[LDA] scacchite (manganese chloride), nanosheet, 3L (remark: not the ground state): electron affinity χ = 5.13 eV
[vdW-DF-cx] 2H-SnS2 (space group P-3m1), sheet, 2 layers: electron affinity χ = 5.34 eV; vs measured: SnS2 (P-3m1): electron affinity 4.24 eV